According to r2SCAN+rVV10 shifted to the HSE06 gap, BiRhCl6 (C2) has a refractive index at long wavelengths of 2.10, an electronic permittivity of 4.42, a refractive index at 589 nm of 2.19, a birefringence at long wavelengths of 0.081, a birefringence at 589 nm of 0.090 and a Abbe number of 16. According to r2SCAN shifted to the HSE06 gap, CuPt-ordered Ga0.5Al0.5As (R3m) has a refractive index at long wavelengths of 3.03, an electronic permittivity of 9.21, a refractive index at 589 nm of 3.41, a birefringence at long wavelengths of 0.010, a birefringence at 589 nm of 0.031 and an onset of direct absorption at 1 per μm of 1.78 eV. According to r2SCAN+U shifted to the HSE06 gap, KVF4 (Pna21) has a refractive index at long wavelengths of 1.47, an electronic permittivity of 2.16, a refractive index at 589 nm of 1.48, a birefringence at long wavelengths of 0.046, a birefringence at 589 nm of 0.048 and a Abbe number of 61. At the r2SCAN shifted to the HSE06 gap level, NaCd2PuO6 (R3) shows a refractive index at long wavelengths of 2.20, an electronic permittivity of 4.84, a refractive index at 589 nm of 2.35, a birefringence at long wavelengths of 0.045, a birefringence at 589 nm of 0.058 and a Abbe number of 8.9. At the r2SCAN+rVV10 shifted to the HSE06 gap level, K4EuP2S8 (Ibam) shows a refractive index at long wavelengths of 1.98, an electronic permittivity of 3.91, a refractive index at 589 nm of 2.05, a birefringence at long wavelengths of 0.049, a birefringence at 589 nm of 0.067 and an onset of direct absorption at 1 per μm of 2.67 eV. According to r2SCAN shifted to the HSE06 gap, NaHg2O2Cl (P6222) has a refractive index at long wavelengths of 1.95, an electronic permittivity of 3.82, a refractive index at 589 nm of 2.01, a birefringence at long wavelengths of 0.146, a birefringence at 589 nm of 0.161 and a Abbe number of 25. According to r2SCAN+U shifted to the HSE06 gap, MgCo3O(PO4)3 (P-1) has a refractive index at long wavelengths of 2.01, an electronic permittivity of 4.03, a refractive index at 589 nm of 2.22, a birefringence at long wavelengths of 0.138, a birefringence at 589 nm of 0.274 and an onset of direct absorption at 1 per μm of 2.35 eV. At the r2SCAN+rVV10 shifted to the HSE06 gap level, RbTl2InBr6 (R-3) shows a refractive index at long wavelengths of 1.92, an electronic permittivity of 3.68, a refractive index at 589 nm of 1.98, a birefringence at long wavelengths of 0.016, a birefringence at 589 nm of 0.018 and a Abbe number of 20.